| Formula | Case | Theory | Remark | Common logarithm of the forward reaction rate coefficient (per second, from the adsorbed state) at 250 °C |
|---|---|---|---|---|
| amorphous HfO2 with 6.7 OH per nm² | reaction [C2H5O]* + Hf(MeCp)2Me(OMe) → Me* + [C2H5O]Hf(MeCp)2(OMe) (Hf(MeCp)2Me(OMe) = methoxo(methyl)bis(methylcyclopentadienyl)hafnium) at a full inhibitor layer of ethanol (bound by EtOH + OH* → C2H5O* + H2O; 5.9 per nm²), less one molecule per cell,, 1.19 nm² cell, gas at 10 Pa | transition-state theory on HSE06-D3(BJ)//r2SCAN+rVV10 | not checked against measurements; from a constrained structure, not a true saddle; one patch of a glass that a learned potential made; with estimated vibrations | -16.7 |